Computed values

| Compound | Case | Method | Remark | ΔG(lower → upper point) at T = 25 °C using the barrier-determining pair from ωB97M-V [kJ mol⁻¹] |
|---|---|---|---|---|
| the aqueous oxidation of the Ge-H bond of GeH(SiH3)2-H (a cluster model of SiGe) by H2O2 with HF | 3 further explicit waters, etchant at 1 mol/L, its parts already together, one-step oxidation | B3LYP-D4/C-PCM | this method missed its lab check; B3LYP-D4 and ωB97M-V disagree, so the saddle may be misplaced; ωB97M-V's barriers for Ge and SiGe are far above those from measured etch rates | 106.6 |
| OH⁻-mediated Al–N bond scission in the AlN model cluster Al(OH)₂(H₂O)-NH₂ in water | hydrolytic pathway, 1 M etchant, 3 added explicit waters | B3LYP-D4/C-PCM | this method missed its lab check; the metal has fewer neighbors than in many solids, so may react far more easily than its film; the metal may hold too few waters; ωB97M-V's barriers on metals are below measured ones | 1.5 |